Calculated properties

* Sc6InP2Se3 [C2/m]: r²SCAN imaginary part of the interband dielectric function at 0.5 eV 31, imaginary part of the interband dielectric function at 0.75 eV 20, imaginary part of the interband dielectric function at 1 eV 18, imaginary part of the interband dielectric function at 1.25 eV 16, imaginary part of the interband dielectric function at 1.5 eV 14, imaginary part of the interband dielectric function at 2 eV 9.7
* Al2Fe2CaB [P4/mmm]: r²SCAN imaginary part of the interband dielectric function at 3 eV 10, imaginary part of the interband dielectric function at 5 eV 7.4
* Pd4Ni2As3 [Amm2]: r²SCAN imaginary part of the interband dielectric function at 0.5 eV 59, imaginary part of the interband dielectric function at 0.75 eV 30, imaginary part of the interband dielectric function at 1 eV 25, imaginary part of the interband dielectric function at 1.25 eV 23, imaginary part of the interband dielectric function at 1.5 eV 22, imaginary part of the interband dielectric function at 2 eV 18
* Ag4ZnGa5 [C2/m]: r²SCAN imaginary part of the interband dielectric function at 0.5 eV 119, imaginary part of the interband dielectric function at 0.75 eV 82, imaginary part of the interband dielectric function at 1 eV 57, imaginary part of the interband dielectric function at 1.25 eV 42, imaginary part of the interband dielectric function at 1.5 eV 33, imaginary part of the interband dielectric function at 2 eV 19